With r²SCAN, we obtain for a dilute Cu solute in Cr3B4 (space group Immm) (remark: it replaces Cr; with a chemical potential of -0.64 eV for the replaced atom) a heat of solution from its element of 0.91 eV. With HSE06, we obtain for the point defect C_As in chalcopyrite zinc silicon arsenide a transition level above valence band (0/-1) of 0.03 eV and a transition level below conduction band (0/-1) of 1.74 eV. With r²SCAN+rVV10 with HSE06 band edges, we obtain for Au on K's site in KAuSe (space group Cmcm) (in the growth that favours it most) a formation energy with Fermi level in mid gap of 0.42 eV. Calculations on Al on Hf's site next to Y on Hf's site in HfZrO4 (space group Pc) (an ordered alloy) with HSE06 yield a metastable transition level above valence band (-1/-2) of 1.29 eV and a metastable transition level below conduction band (-1/-2) of 4.30 eV. With r²SCAN with HSE06 band edges, we obtain for the point defect Yb_Pb in monoclinic ordered PbZr0.8Ti0.2O3 (space group Cm) (site 2a at -0.0 0 0.41, in the growth that favours it most) a formation energy with Fermi level at valence band top (charge +1) of -1.15 eV, a formation energy with Fermi level at valence band top (charge 0) of 1.31 eV, a formation energy with Fermi level at valence band top (charge -1) of 4.88 eV and a formation energy with Fermi level at valence band top (charge -2) of 8.59 eV. Calculations on tetragonal CaFe2Si2(1 0 1) (space group I4/mmm) (terminated by a half-occupied layer of Ca over Fe) with r²SCAN yield a work function of 2.71 eV. With HSE06, we obtain for chalcopyrite copper aluminum disulfide(1 1 0) (space group I-42d) (terminated by CuAlS2 over CuAlS2, from the bulk band edges) an ionization potential of 6.35 eV. Calculations on orthorhombic CuIrS4Sn(1 0 1) (space group Imma) (terminated by Sn over Cu, from the bulk band edges) with HSE06 yield an ionization potential of 4.77 eV.